Simulation summary

optB88-vdW run on Zr5Ge4 (P63/mcm), Nb substituting for Zr (8-fold site), 1 in 20 finished: density of states within about 0.4 eV of the Fermi level = 0.480 states/eV per atom
HISS run on Hf8Ni4As3P (Cm, #8) finished: density of states within about 0.4 eV of the Fermi level = 0.400 states/eV per atom
HSE06 run on CaY2Pd (P4/mmm, #123), Sc-for-Y substitution (ScY), 1/16 substitution finished: density of states within about 0.4 eV of the Fermi level = 0.746 states/eV per atom
AM05 run on YZr2Cu9 (R-3m, #166) finished: density of states within about 0.4 eV of the Fermi level = 0.709 states/eV per atom
r²SCAN+rVV10 run on FeRhNi2 (P4/mmm), neutral Ni-on-Fe antisite, 32-atom cell finished: density of states within about 0.4 eV of the Fermi level = 0.709 states/eV per atom, spin polarisation near the Fermi level = -41.94 %, net spin moment of the cell = 42.02 μB, largest spin moment on one atom = 3.285 μB
HSE06 run on Pd6CuGa (P4/mmm, #123), neutral missing Pd atom (VPd) (site 1 of 2), 32 atoms/cell finished: density of states within about 0.4 eV of the Fermi level = 0.628 states/eV per atom
mBEEF run on V6MoAl (Pm-3, #200), neutral Mo-on-vanadium antisite (Mo_V), 32 atoms/cell finished: density of states within about 0.4 eV of the Fermi level = 0.995 states/eV per atom
HSE06 run on ScPt2Si2 (P4/nmm, #129) finished: density of states within about 0.4 eV of the Fermi level = 0.367 states/eV per atom
PBEsol+SOC run on RuRhNi2Al4 (P4/mmm) finished: density of states within about 0.4 eV of the Fermi level = 0.446 states/eV per atom
SCAN+rVV10 run on YHf2Rh3 (P4/mmm, #123) finished: density of states within about 0.4 eV of the Fermi level = 0.644 states/eV per atom
GAM run on CaPd4Sn2 (I4/mcm, #140), Cd-for-Pd substitution (CdPd), 1/16 substitution finished: density of states within about 0.4 eV of the Fermi level = 0.416 states/eV per atom
PBEsol run on Rh3Co13 (P-6m2, #187), Cu-for-Rh substitution (CuRh) (site 1 of 2), 1/9 substitution finished: density of states within about 0.4 eV of the Fermi level = 1.162 states/eV per atom, spin polarisation near the Fermi level = -36.60 %, net spin moment of the cell = 70.65 μB, largest spin moment on one atom = 1.757 μB
EV93 run on Sr3YPd8 (Cm, #8) finished: density of states within about 0.4 eV of the Fermi level = 0.502 states/eV per atom
vdW-DF2 run on ordered MoP0.75As1.25 (Cm, #8), neutral missing As atom (VAs) (site 5 of 5), 36 atoms/cell finished: density of states within about 0.4 eV of the Fermi level = 0.438 states/eV per atom
LDA run on Ag5InSn (P4/mmm, #123) finished: density of states within about 0.4 eV of the Fermi level = 0.368 states/eV per atom
PBEsol run on PtPb3Bi (P42/mnm, #136), In-for-Bi substitution (InBi), 1/8 substitution finished: density of states within about 0.4 eV of the Fermi level = 0.411 states/eV per atom